Simulation summary

We ran HSE on an O vacancy with added N near the interface of amorphous SiO2 on amorphous InGaZnO4 (0.8 Å into the amorphous InGaZnO4 from interface 1) (remark: one site in one model; a metastable level; the glass itself may hold the carrier; includes a wider rearrangement of the stack; this method missed its lab check) and found that its transition level above valence band of amorphous InGaZnO4 (+3/+2) is 2.51 eV and its transition level above valence band of amorphous InGaZnO4 (+2/+1) is 2.01 eV.